Simulation summary

compound, space group, case, functional, result
Fe7Ni, Im-3m, -, DFT (r2SCAN), mean ε2 of the transitions between bands from 800 to 2500 nm 31.2; mean absorption of a small sphere in water from 700 to 1350 nm 5.3 μm² per μm³; mean absorption of a small sphere in water from 400 to 700 nm 15.4 μm² per μm³
Ni2In-type MnPtGa, -, -, DFT (r2SCAN), mean ε2 of the transitions between bands from 800 to 2500 nm 17.3; mean absorption of a small sphere in water from 700 to 1350 nm 6.9 μm² per μm³; mean absorption of a small sphere in water from 400 to 700 nm 20.6 μm² per μm³
NaRh6As4, P-6m2, -, DFT (r2SCAN), mean ε2 of the transitions between bands from 800 to 2500 nm 32.2; mean absorption of a small sphere in water from 700 to 1350 nm 4.7 μm² per μm³; mean absorption of a small sphere in water from 400 to 700 nm 13.4 μm² per μm³
TiTa2Nb2, C2/m, -, DFT (r2SCAN), mean ε2 of the transitions between bands from 800 to 2500 nm 46.6; mean absorption of a small sphere in water from 700 to 1350 nm 3.6 μm² per μm³; mean absorption of a small sphere in water from 400 to 700 nm 16.2 μm² per μm³
Hf2Sb3Te, Pnnm, -, r2SCAN+rVV10, mean ε2 of the transitions between bands from 800 to 2500 nm 29.4; mean absorption of a small sphere in water from 700 to 1350 nm 4.41 μm² per μm³; mean absorption of a small sphere in water from 400 to 700 nm 10.4 μm² per μm³
Ba2Ti2O5, P4/mmm, -, DFT (r2SCAN), mean ε2 of the transitions between bands from 800 to 2500 nm 13.2; mean absorption of a small sphere in water from 700 to 1350 nm 19.2 μm² per μm³; mean absorption of a small sphere in water from 400 to 700 nm 14.8 μm² per μm³
Dy6Ni2Si, Immm, -, DFT (r2SCAN), mean ε2 of the transitions between bands from 800 to 2500 nm 37.9; mean absorption of a small sphere in water from 700 to 1350 nm 5.5 μm² per μm³; mean absorption of a small sphere in water from 400 to 700 nm 16.2 μm² per μm³
Ta6Nb5Rh, Immm, -, DFT (r2SCAN), mean ε2 of the transitions between bands from 800 to 2500 nm 42.8; mean absorption of a small sphere in water from 700 to 1350 nm 3.8 μm² per μm³; mean absorption of a small sphere in water from 400 to 700 nm 13.8 μm² per μm³
La2YO3, P-3m1, -, DFT (r2SCAN), mean ε2 of the transitions between bands from 800 to 2500 nm 31.2; mean absorption of a small sphere in water from 700 to 1350 nm 4.9 μm² per μm³; mean absorption of a small sphere in water from 400 to 700 nm 59.9 μm² per μm³
ScZrNi2Sn2, R3m, -, DFT (r2SCAN), mean ε2 of the transitions between bands from 800 to 2500 nm 8.8; mean absorption of a small sphere in water from 700 to 1350 nm 3.0 μm² per μm³; mean absorption of a small sphere in water from 400 to 700 nm 8.6 μm² per μm³
La4GeP2, I-42d, -, DFT (r2SCAN), mean ε2 of the transitions between bands from 800 to 2500 nm 16.4; mean absorption of a small sphere in water from 700 to 1350 nm 6.6 μm² per μm³; mean absorption of a small sphere in water from 400 to 700 nm 14.2 μm² per μm³
Hf5Sn2, Cmcm, -, DFT (r2SCAN), mean ε2 of the transitions between bands from 800 to 2500 nm 32.8; mean absorption of a small sphere in water from 700 to 1350 nm 5.6 μm² per μm³; mean absorption of a small sphere in water from 400 to 700 nm 15.8 μm² per μm³
La6FeSn2, P-62m, "wavelength: 633, thickness: 10", DFT (r2SCAN), mean ε2 of the transitions between bands from 800 to 2500 nm 35.2
TmCo2Ga3, Cmcm, -, DFT (r2SCAN), mean ε2 of the transitions between bands from 800 to 2500 nm 38.9; mean absorption of a small sphere in water from 700 to 1350 nm 5.6 μm² per μm³; mean absorption of a small sphere in water from 400 to 700 nm 15.3 μm² per μm³
Ti4GeC3 MAX phase, -, -, DFT (r2SCAN), mean ε2 of the transitions between bands from 800 to 2500 nm 27.7; mean absorption of a small sphere in water from 700 to 1350 nm 4.7 μm² per μm³; mean absorption of a small sphere in water from 400 to 700 nm 13.3 μm² per μm³
antiperovskite Ca3GeN, -, -, DFT (r2SCAN), mean ε2 of the transitions between bands from 800 to 2500 nm 9.7; mean absorption of a small sphere in water from 700 to 1350 nm 19.02 μm² per μm³; mean absorption of a small sphere in water from 400 to 700 nm 7.7 μm² per μm³
WFe, Pm-3m, -, DFT (r2SCAN), mean ε2 of the transitions between bands from 800 to 2500 nm 59.9; mean absorption of a small sphere in water from 700 to 1350 nm 4.2 μm² per μm³; mean absorption of a small sphere in water from 400 to 700 nm 10.8 μm² per μm³
BaPdIn2, Cmcm, -, r2SCAN+rVV10, mean ε2 of the transitions between bands from 800 to 2500 nm 31.3; mean absorption of a small sphere in water from 700 to 1350 nm 6.8 μm² per μm³; mean absorption of a small sphere in water from 400 to 700 nm 20.8 μm² per μm³
SrLa3Te4, Cmmm, -, r2SCAN+rVV10, mean ε2 of the transitions between bands from 800 to 2500 nm 3.6; mean absorption of a small sphere in water from 700 to 1350 nm 24.8 μm² per μm³; mean absorption of a small sphere in water from 400 to 700 nm 12.8 μm² per μm³
Zr4Ta2C5, C2/m, -, DFT (r2SCAN), mean ε2 of the transitions between bands from 800 to 2500 nm 25.3; mean absorption of a small sphere in water from 700 to 1350 nm 6.2 μm² per μm³; mean absorption of a small sphere in water from 400 to 700 nm 15.8 μm² per μm³
Fe2Ni3, C2/m, -, DFT (r2SCAN), mean ε2 of the transitions between bands from 800 to 2500 nm 28.0; mean absorption of a small sphere in water from 700 to 1350 nm 4.6 μm² per μm³; mean absorption of a small sphere in water from 400 to 700 nm 12.7 μm² per μm³
TaMoN, P4/nmm, -, DFT (r2SCAN), mean ε2 of the transitions between bands from 800 to 2500 nm 17.0; mean absorption of a small sphere in water from 700 to 1350 nm 3.27 μm² per μm³; mean absorption of a small sphere in water from 400 to 700 nm 12.4 μm² per μm³
CaCuAl4, Cmcm, -, r2SCAN+rVV10, mean ε2 of the transitions between bands from 800 to 2500 nm 42.4; mean absorption of a small sphere in water from 700 to 1350 nm 4.2 μm² per μm³; mean absorption of a small sphere in water from 400 to 700 nm 9.9 μm² per μm³
TbCu6Al6, Immm, -, DFT (r2SCAN), mean ε2 of the transitions between bands from 800 to 2500 nm 32.8; mean absorption of a small sphere in water from 700 to 1350 nm 5.0 μm² per μm³; mean absorption of a small sphere in water from 400 to 700 nm 13.8 μm² per μm³
BaSn2Bi, Cm, -, r2SCAN+rVV10, mean ε2 of the transitions between bands from 800 to 2500 nm 50.9; mean absorption of a small sphere in water from 700 to 1350 nm 4.1 μm² per μm³; mean absorption of a small sphere in water from 400 to 700 nm 15.6 μm² per μm³
Th4Ge3S, I4/mmm, -, DFT (r2SCAN), mean ε2 of the transitions between bands from 800 to 2500 nm 10.5; mean absorption of a small sphere in water from 700 to 1350 nm 7.8 μm² per μm³; mean absorption of a small sphere in water from 400 to 700 nm 13.8 μm² per μm³
BaPdGe2, Pmmn, -, DFT (r2SCAN), mean ε2 of the transitions between bands from 800 to 2500 nm 12.3; mean absorption of a small sphere in water from 700 to 1350 nm 7.3 μm² per μm³; mean absorption of a small sphere in water from 400 to 700 nm 15.4 μm² per μm³
Fe5Al4, I4/mmm, -, DFT (r2SCAN), mean ε2 of the transitions between bands from 800 to 2500 nm 39.8; mean absorption of a small sphere in water from 700 to 1350 nm 5.7 μm² per μm³; mean absorption of a small sphere in water from 400 to 700 nm 15.2 μm² per μm³
Sc4GeTe3, Cmmm, -, DFT (r2SCAN), mean ε2 of the transitions between bands from 800 to 2500 nm 7.9; mean absorption of a small sphere in water from 700 to 1350 nm 8.8 μm² per μm³; mean absorption of a small sphere in water from 400 to 700 nm 14.8 μm² per μm³
Y2NiGe6, Amm2, -, DFT (r2SCAN), mean ε2 of the transitions between bands from 800 to 2500 nm 39.1; mean absorption of a small sphere in water from 700 to 1350 nm 4.1 μm² per μm³; mean absorption of a small sphere in water from 400 to 700 nm 13.2 μm² per μm³
Ba5Pd2Au5, C2/m, -, DFT (r2SCAN), mean ε2 of the transitions between bands from 800 to 2500 nm 22.3; mean absorption of a small sphere in water from 700 to 1350 nm 9.9 μm² per μm³; mean absorption of a small sphere in water from 400 to 700 nm 25.0 μm² per μm³
Y2AuSi3, Fddd, -, DFT (r2SCAN), mean ε2 of the transitions between bands from 800 to 2500 nm 17.1; mean absorption of a small sphere in water from 700 to 1350 nm 4.5 μm² per μm³; mean absorption of a small sphere in water from 400 to 700 nm 13.6 μm² per μm³